DFT results

Crystal  Symmetry  Method  Absorption of a small sphere in water (400 to 700 nm) [μm²/μm³]  Absorption of a small sphere in water (700 to 1350 nm) [μm²/μm³]
Ca3Ni4Si2  C2/m  r2SCAN  23  5.2